Within GGA-PBEsol, Ti₂RuAl₂ (space group R3m) (remark: doubtful) is found to have a lattice constant c of 32.39 Å.
Li₂AgF₃ (space group P3̄m1) was studied in HSE06 hybrid DFT, where its electron effective mass equals 1.13 electron masses.
Co4CuAl5 (space group R-3m) (+3% biaxial strain in the (0001) plane, other dimensions held) was studied in r2SCAN meta-GGA, where its mean distance to the nearest neighbour equals 2.442 Å, its shortest distance from Co to its first shell of neighbours equals 2.426 Å and its longest distance from Co to its first shell of neighbours equals 2.928 Å.
Within r2SCAN meta-GGA, MgCdPbSnTe₄ (space group P2/m) is found to have a formation energy of -0.51 eV per atom.